Calculations on the etch step (*N)(*O)2Si(NH2) + HF(g) + HF(g) → (*N)(*O)SiF(NH2) + *OH + HF(g) (HF breaking the Si-O back bond, with a second HF as the proton's relay) on amorphous Si2N2O with surface concentrations [NH2] = 1.7 nm⁻², [OH] = 3.4 nm⁻² and [NH] = 3.4 nm⁻² (central Si with r(Si–O) = 1.63, 1.64 Å and r(Si–N) = 1.71, 1.72 Å before reaction, scissile bond 1.63 Å, A_cell = 1.18 nm²) with r²SCAN+rVV10 (remark: its edge-sharing tetrahedra may be unusually reactive; one patch of a glass that a learned potential made; one site of one small amorphous model; the surface is metastable, as it has a lower form) yield a length of the new Si-F bond in the product of 1.60 Å and a length of the new O-H bond in the product of 0.97 Å. With r²SCAN+rVV10, we obtain for the etch step (*Si)2(*SiF)SiF + F2(g) → (*Si)2SiF2 + *SiF2 (F2 breaking the Si-Si dimer bond; doped with P; P in place of a subsurface Si, two bonds from the site) on dimerized Si(100)-(2×1) with one terminal Si-F bond per dimer atom (supercell cross-section 1.18 nm²) (remark: a state is metallic, and so sensitive to the k-mesh; for very heavy doping, and the dopant's effect is uncertain by about 0.1 eV) a length of the new Si-F bond in the product (shorter of two) of 1.58 Å and a length of the new Si-F bond in the product (longer of two) of 1.58 Å.